intermetallic Y3Au2 (P4/mbm)
functional: DFT (PBEsol)
E_form: -0.74 eV atom⁻¹

tin platinum selenide (SnPt2Se6) (P-3m1), neutral Se vacancy (site 1 of 3), supercell of 36 atoms
functional: r²SCAN+D3(BJ)
mean outward displacement of first-shell atoms from the defect site: 0.053 Å
displacement d_max of the most displaced host atom: 0.086 Å

intermetallic Cu5Zn2 (R-3m), (11-20)-oriented surface, slab thickness = 6.6 Å
functional: r2SCAN meta-GGA
remark: doubtful: it includes the strain energy of another functional's geometry
specific surface energy: 1.61 J/m^2

MoSeTe (P6_3mc), 2D sheet, 3 layers thick
functional: r2SCAN meta-GGA
remark: doubtful: the gap is so narrow that the bands may be crossed or inverted
calculated energy gap: 0.05 eV

L11 NiCu, (11-20)-oriented surface, slab thickness = 4.9 Å
functional: DFT (PBEsol)
remark: doubtful
largest single-site spin moment (m_max): 0.491 Bohr magnetons

In4GaSb2As3 (Cm)
functional: DFT (PBEsol)
E_form: -0.15 eV atom⁻¹

copper indium aluminum oxide (Cu2InAlO4) (P-3m1), (10-10)-oriented surface, slab thickness = 10.6 Å
functional: DFT-LDA
VBM depth below vacuum: 5.33 eV

sodium gold arsenide (Na2AuAs) (Cmcm)
functional: revPBE+D3(BJ)
V/N: 21.1 A^3/atom

γ-Y2Si2O7 (P21/c), (010) surface, 16.2 Å film
functional: rev-vdW-DF2
VBM depth below vacuum: 6.65 eV

Rb6ClBr5 (C2/m)
functional: rSCAN
calculated energy gap: 4.68 eV

gold gallium telluride (AuGaTe2) (R3m)
functional: PET-OMat-S (machine-learned potential)
E_form: -0.19 eV atom⁻¹

ordered W0.125Mo0.875N (Cm), neutral interstitial O, 32-atom cell, chemical potentials of the pure elements
functional: r2SCAN meta-GGA
defect formation energy: 1.17 eV

SnGe7 (P-43m)
functional: DFT (PBE)
V/N: 25.4 A^3/atom

ordered GeS0.5Te0.5 (Cm), substitutional C on the Ge site (site 4 of 4), 1 in every 16 substituted
functional: RPBE
remark: doubtful: it includes the strain energy of another functional's geometry
energy of substitution: 3.56 eV

ordered InAs0.4Sb0.6 (I-4m2), (100)-oriented surface, slab thickness = 4.6 Å
functional: LAK
VBM depth below vacuum: 4.96 eV

cadmium tin antimonide (Cd6SnSb) (P4/mmm), substitutional Pb on the Cd site (next to 8 Cd and 2 Sb), dopant: Pb, 8.33%
functional: DFT (PBE)
remark: doubtful: it relaxed to a cell whose proportions differ from the given one's by over 8%
electronic DOS in a window of about ±0.4 eV centered on the Fermi energy: 0.430 states/eV per atom

InAlPAs (P3m1), (11-20)-oriented surface, slab thickness = 8.2 Å
functional: HSE06@PBE
VBM depth below vacuum: 5.67 eV

zirconium aluminum nitride (Zr2AlN3) (I4/mmm), (001)-oriented surface, slab thickness = 13.3 Å
functional: r2SCAN meta-GGA
remark: doubtful: it includes the strain energy of another functional's geometry
specific surface energy: 1.70 J/m^2

BiSb3Se4Te2 (Pm)
functional: SevenNet-l3i5+D3(BJ) (machine-learned potential)
V/N: 28.2 A^3/atom

Ru2GeSi (P21)
functional: DFT-LDA
remark: doubtful: it includes the strain energy of another functional's geometry
E_form: -0.45 eV atom⁻¹

GaAl4P4As (R3m), (11-20)-oriented surface, slab thickness = 5.8 Å
functional: AM05
electron affinity: 4.91 eV

ordered Sc0.5In0.5N (Pmn2_1), substitutional C on the N site (next to 1 In and 3 Sc), 1 in every 16 substituted
functional: AM05
cell spin magnetic moment: 1 Bohr magnetons
largest single-site spin moment (m_max): 0.551 Bohr magnetons

In4Al4S3Se5 (Pm)
functional: PBE+D3(BJ)
mh* (harmonic average over directions): 0.342 m₀

Cd3Hg3S2Se4 (P3m1)
functional: r2SCAN meta-GGA
a: 4.302 Å
unit-cell parameter c: 21.06 Å

TiMo (Cmmm), (010) surface, 6.9 Å film
functional: WC
calculated energy gap: 0.00 eV

Fe (iron), (001)-oriented slab, approx. thickness 7 Å, Mn instead of the outermost Fe
functional: DFT (PBEsol)
electronic DOS in a window of about ±0.2 eV centered on the Fermi energy: 1.069 states/eV per atom
degree of spin polarisation around EF: 41.25 %
largest single-site spin moment (m_max): 3.451 Bohr magnetons

BiSbTe3, substitutional Si on the Bi site in a sheet, dopant: Si, 25%
functional: r²SCAN+D3(BJ)
vacuum work function: 5.13 eV

intermetallic Sc2Ni2Sn (P4/mbm), (100)-oriented surface, slab thickness = 10.7 Å
functional: r2SCAN meta-GGA
electronic DOS in a window of about ±0.2 eV centered on the Fermi energy: 0.504 states/eV per atom

SnC (tin carbide) (P3m1), substitutional B on the C site (site 1 of 3), 1 in every 12 substituted
functional: DFT (PBE)
a: 3.595 Å
unit-cell parameter c: 9.149 Å
average distance from the dopant atom to the nearest neighboring atom: 1.584 Å
lattice volume change on a per-atom basis: 0.930 %

Ga2SeS (P3m1), sheet, 3 layers
functional: DFT-LDA
remark: doubtful
electron affinity: 3.78 eV

ordered Ga0.8Al0.2Sb (Imm2), (100)-oriented surface, slab thickness = 8.8 Å
functional: DFT-LDA
electron affinity: 4.09 eV

scandium indium gallium nitride (Sc6In2GaN9) (P-31m), neutral N vacancy (site 1 of 3), 36-atom cell, chemical potentials of the pure elements
functional: PET-OMat-S+D3(BJ) (machine-learned potential)
defect formation energy: 2.48 eV